Compound; Symmetry; Theory; Result
LaSSe2Yb; Cmc2_1, No. 36; HSE06; "a-axis lattice constant 3.981 Å; length of lattice vector b 12.89 Å; lattice parameter c 10.02 Å; ρ 6.487 g cm⁻³; ⟨d_NN⟩ 2.781 Å; shortest bond length from Se to its first coordination sphere 2.727 Å"
GeMoN4Na2; I-4, No. 82; PET-OMat-S (machine-learned potential); lowest q = 0 optical phonon frequency ν_opt (minus sign if imaginary) 132.3 cm^-1
Cd3Pb2Se3Te2; R3m, No. 160; WC; computed minimum vertical band gap 1.085 eV
AlMnNi2C; P4/mmm; PET-OMat-S (machine-learned potential); lowest q = 0 optical phonon frequency ν_opt (minus sign if imaginary) 123.2 cm^-1